Computed values

Crystal  Symmetry  Case  expt.  Theory  Absorption edge at α = 10 μm⁻¹ [eV]  Reflectance at 589 nm [%]  RI at 589 nm  Optical extinction coefficient at a wavelength of 589 nm  RI at 193 nm  Optical extinction coefficient at a wavelength of 193 nm
HfSn2PtS8 (hafnium tin platinum sulfide)  P3m1, #156  (0001) plane strained biaxially by +2.4%  -  rev-vdW-DF2  1.642  37.24  3.803  1.082  2.351  2.150
CrSi2 (chromium silicide)  Fddd, #70  applied [010]–[100] shear of +2.25%  CrSi2 (P6222): refractive index = 1.214 (at 193.7 nm, polycrystalline film, synchrotron ellipsometry)  mBJ  0.915  50.10  4.346  2.502  2.362  3.930
hexagonal SrNiO3  -  external pressure of 9 GPa  -  revM06  5.468  14.68  2.242  0.000  2.291  1.653
Bi2InO4F  C2/m, #12  -  -  r2SCAN meta-GGA  3.797  17.66  2.450  0.000  2.462  1.411